Crystal & Space group & Theory & Optical permittivity ε$_{opt}$ & min. optical phonon freq. [cm⁻¹] & Highest Γ-point phonon frequency including LO–TO splitting [cm⁻¹] \\
\hline
Bi$_{24}$O$_{41}$V$_{2}$ & No. 16 & DFT-r2SCAN & 5.60 & 21 & 819 \\